Q: What does r2SCAN+rVV10 give for a self-trapped electron polaron in cinnabar-type mercury telluride (remark: no self-trapped carrier was found)?
A: The trapping energy is 0.00 eV.

Q: What does r2SCAN with HSE06 band edges give for Be on B's site in K7BaY2B15O30 [R32] (site 9d at 0.75 0 0) (remark: further charges may be stable)?
A: The transition level above valence band (0/-1) is 2.42 eV and the transition level below conduction band (0/-1) is 3.75 eV.

Task: estimate the r2SCAN with HSE06 band edges result for Y-site Zr in YAB (YAB) [R32, No. 155].
Answer: unpaired electrons (charge +1) 0.00, unpaired electrons (charge 0) 1, unpaired electrons (charge -1) 0.00, unpaired electrons (charge -2) 1 and unpaired electrons (charge -3) 0.00

Q: What does r2SCAN give for Sc5Pd4Si6(0 1 1) surface [Immm, No. 71] (outermost layer ScSi, subsurface Sc)?
A: The work function is 3.20 eV.

Q: What does DD-RSH-CAM give for Se-site N in Ba2GeTe2Se2 [P21/m, No. 11] (remark: further charges may be stable)?
A: The transition level above valence band (0/-1) is 0.80 eV and the transition level below conduction band (0/-1) is 1.13 eV.

Task: estimate the r2SCAN+rVV10 result for InSbS(4 0 -1) surface [C2/m, No. 12] (outermost layer Sb, subsurface In).
Answer: outer atoms move out from slab middle (Sb) -0.02 Å

Task: estimate the r2SCAN result for a neutral vacant Cu site in Cu7Ag [Fm-3m, No. 225] (Wyckoff position 24d at (0, 0.25, 0.25), in the Cu-rich limit).
Answer: formation energy 0.96 eV

Q: What does r2SCAN with HSE06 band edges give for O-site N in triclinic samarium borate (Wyck. 2i, x/a = 0.38, y/b = 0.83, z/c = 0.8)?
A: The unpaired electrons (charge +1) is 2, the unpaired electrons (charge 0) is 1 and the unpaired electrons (charge -1) is 0.00.

Q: What does r2SCAN+U give for a chemically disordered alloy of MgTiCrO4 [P1, No. 1]?
A: The formation energy is -2.87 eV per atom.

Q: What does r2SCAN with HSE06 band edges give for Bi-site Pb in roterbärite (BiCuPdSe3)?
A: The unpaired electrons (charge 0) is 1 and the unpaired electrons (charge -1) is 0.00.

Task: estimate the r2SCAN with HSE06 band edges result for V vacancy in Ca2VO4Cl [Pbcm] (remark: further charges may be stable).
Answer: unpaired electrons (charge -4) 1 and unpaired electrons (charge -5) 0.00

Task: estimate the r2SCAN+rVV10 with HSE06 band edges result for Te-site O in B3 magnesium telluride.
Answer: unpaired electrons (charge +1) 1, unpaired electrons (charge 0) 0.00 and unpaired electrons (charge -1) 1

Q: What does HSE06 give for interstitial Si in anatase TiO2 [I41/amd] (remark: further charges may be stable)?
A: The transition level above valence band (+4/+3) is 3.60 eV, the transition level below conduction band (+4/+3) is 0.07 eV, the transition level below conduction band (+3/+2) is 0.04 eV, the transition level below conduction band (+2/+1) is 0.02 eV and the transition level below conduction band (+1/0) is 0.00 eV.

Task: estimate the r2SCAN result for a neutral Sr vacancy in SrAgTeF [P4/nmm] (Sr-rich).
Answer: unrelaxed formation energy 6.38 eV and change of net moment 0.0 μB

Task: estimate the HSE06 result for the complex formed by O-site Cl and Zn-site Al in zinc oxide (ZnO).
Answer: binding energy (positive if they attract) (Fermi level at the valence band's top) -0.90 eV, binding energy (positive if they attract) (Fermi level at mid-gap) -0.90 eV, binding energy (positive if they attract) (Fermi level at the conduction band's bottom) -0.90 eV and binding energy (positive if they attract) (between neutral defects) -0.90 eV

Q: What does DD-RSH-CAM give for interstitial H in beta-AgVO3 [Cm]?
A: The transition level above valence band (+1/0) is 1.14 eV and the transition level below conduction band (+1/0) is 2.61 eV.